Co$_2$CuNiZr$_8$ in P422
functional: DFT-PBEsol
lowest zone-center optical phonon frequency (negative if imaginary): 88.03 cm-1

GaPPd$_4$Zn in P4/mmm
functional: DFT-PBEsol
lowest zone-center optical phonon frequency (negative if imaginary): 71.59 cm-1

Ag$_2$CuPt$_3$ in P$\bar{3}$m1
functional: EAM (force field)
lowest zone-center optical phonon frequency (negative if imaginary): 34.32 cm-1

ordered ZnGa$_{0.5}$Al$_{0.5}$ in C2/m
functional: DFT-HSE06
lowest zone-center optical phonon frequency (negative if imaginary): 66.64 cm-1

AlIn$_3$P$_2$Sb$_2$ in Pmm2
functional: PET-OMat-S+D3(BJ) (machine-learned potential)
lowest zone-center optical phonon frequency (negative if imaginary): 34.08 cm-1

Ag2CdSiTe4 in I-42m, on the lattice of Ag2CdGeTe4
functional: DFT-PBEsol
lowest zone-center optical phonon frequency (negative if imaginary): 30.08 cm-1

NaSbSe$_2$ in R$\bar{3}$m, +0.75% biaxial strain in the (11-20) plane
functional: PET-OMat-S (machine-learned potential)
lowest zone-center optical phonon frequency (negative if imaginary): 55.40 cm-1

GeSi5 in I-4m2, -1% uniaxial strain along [110]
functional: DFT-PBEsol
lowest zone-center optical phonon frequency (negative if imaginary): 105.6 cm-1
lattice thermal conductivity at 300 K, averaged over x, y and z: 54.55 W/(m K)
κ$_{lat}$ ⊥ c at 300 K: 59.97 W/(m K)
κ$_l$,avg (300 K, no isotope scattering): 59.53 W/(m K)

CdPt5As in P4/mmm
functional: PET-OMat-S (machine-learned potential)
lowest zone-center optical phonon frequency (negative if imaginary): 58.73 cm-1

HgMg3SeTe3 in P3m1
functional: DFT-r2SCAN
lowest zone-center optical phonon frequency (negative if imaginary): 22.29 cm-1

BMg$_3$N$_3$ in P4/mmm, -2.4% uniaxial strain along [001]
functional: DFT-r2SCAN
lowest zone-center optical phonon frequency (negative if imaginary): 151.1 cm-1
lattice thermal conductivity at 300 K, averaged over x, y and z: 16.14 W/(m K)
κ$_{lat}$ ⊥ c at 300 K: 19.61 W/(m K)
κ$_l$,avg (300 K, no isotope scattering): 16.70 W/(m K)

BeSSe$_5$Zn$_5$ in Pm
functional: DFT-r2SCAN
lowest zone-center optical phonon frequency (negative if imaginary): 51.76 cm-1
average high-frequency dielectric constant: 6.103
long-wavelength refractive index n$_∞$ averaged over polarisation directions: 2.470

HgO in P6$_3$mc
functional: DFT-PBEsol
lowest zone-center optical phonon frequency (negative if imaginary): 33.77 cm-1

CaNiAg in Imma
functional: MACE-MPA-0 (machine-learned potential)
lowest zone-center optical phonon frequency (negative if imaginary): 67.58 cm-1

O1-NiO$_2$, +3.6% shear strain between [1-100] and [0001]
functional: MACE-MPA-0+D3(BJ) (machine-learned potential)
remark: doubtful: it relaxed to a cell whose proportions differ from the given one's by over 8%
lowest zone-center optical phonon frequency (negative if imaginary): 432.3 cm-1

Sc2RuIn in P4/mmm
functional: PET-OMAD-S (machine-learned potential)
lowest zone-center optical phonon frequency (negative if imaginary): 112.3 cm-1

ordered NbAs$_{0.25}$P$_{0.75}$ in Pmm2, -3% biaxial strain in the (001) plane
functional: DFT-HSE06
lowest zone-center optical phonon frequency (negative if imaginary): 83.46 cm-1

Ag$_4$GaInZn$_2$ in Cmmm, +0.75% uniaxial strain along [001]
functional: DFT-PBEsol
lowest zone-center optical phonon frequency (negative if imaginary): 16.94 cm-1

ZrAl2Si in Cmcm
functional: DFT-HSE06
lowest zone-center optical phonon frequency (negative if imaginary): 128.3 cm-1

Ga3AlAs4 in R3m
functional: PET-OMAD-S+D3(BJ) (machine-learned potential)
lowest zone-center optical phonon frequency (negative if imaginary): 45.40 cm-1
lattice thermal conductivity at 300 K, averaged over x, y and z: 27.14 W/(m K)
κ$_{lat}$ ⊥ c at 300 K: 29.57 W/(m K)
κ$_l$,avg (300 K, no isotope scattering): 27.52 W/(m K)

SrNi2Al in R-3m
functional: DFT-PBEsol
lowest zone-center optical phonon frequency (negative if imaginary): 79.62 cm-1
phonon-limited in-plane resistivity ρ$_{ab}$ at 300 K: 8.699 uOhm cm
c-axis resistivity due to electron-phonon scattering at 300 K: 61.05 uOhm cm
λ$_e$-ph: 0.241
conduction-electron mean free path at 300 K: 10.39 nm

InTe in Fm-3m, +3% shear strain between [001] and [110]
functional: DFT-PBEsol
lowest zone-center optical phonon frequency (negative if imaginary): 88.63 cm-1

CdMg$_2$Te$_5$Zn$_2$ in R3m
functional: DFT-PBEsol
lowest zone-center optical phonon frequency (negative if imaginary): 20.36 cm-1

Mo$_3$Nb$_3$Pt$_2$ in R32
functional: SevenNet-0 (machine-learned potential)
lowest zone-center optical phonon frequency (negative if imaginary): 60.59 cm-1

InIrMgZr in F$\bar{4}$3m, -1.5% biaxial strain in the (001) plane
functional: DFT-r2SCAN
lowest zone-center optical phonon frequency (negative if imaginary): 131.1 cm-1

CaCdAsH in P63mc, +1.5% uniaxial strain along [11-20], other dimensions held
functional: DFT-r2SCAN
lowest zone-center optical phonon frequency (negative if imaginary): 58.66 cm-1
average high-frequency dielectric constant: 8.192
long-wavelength refractive index n$_∞$ averaged over polarisation directions: 2.862

SrPdH4 in Immm, +4.5% shear strain between [001] and [100]
functional: DFT-PBEsol
lowest zone-center optical phonon frequency (negative if imaginary): 108.5 cm-1
average high-frequency dielectric constant: 5.869
long-wavelength refractive index n$_∞$ averaged over polarisation directions: 2.423

BaIrP$_2$Rh in I$\bar{4}$m2
functional: DFT-HSE06
lowest zone-center optical phonon frequency (negative if imaginary): 77.55 cm-1

HgLi$_2$Se$_2$SiTe$_2$ in Fmm2, +3.6% shear strain between [010] and [100]
functional: DFT-HSE06
lowest zone-center optical phonon frequency (negative if imaginary): 25.55 cm-1

ordered Cd$_{0.75}$Hg$_{0.25}$Te in Pmm2
functional: PET-MAD-S 1.6 (machine-learned potential)
lowest zone-center optical phonon frequency (negative if imaginary): 13.44 cm-1

BCLa$_4$Ni$_2$Zn$_2$ in I4/mmm
functional: DFT-r2SCAN
lowest zone-center optical phonon frequency (negative if imaginary): 24.00 cm-1

ordered ZnS$_{0.75}$Te$_{0.25}$ in R3m, -4.5% uniaxial strain along [0001], other dimensions held
functional: DFT-r2SCAN
lowest zone-center optical phonon frequency (negative if imaginary): 38.32 cm-1